Simulation summary

Compound; Symmetry; Method; Worst-axis resistivity scaling figure of merit ρ0 × λ [×10⁻¹⁶ Ω m²]
Pr5Ru19P12; P-62m; r²SCAN; 76.2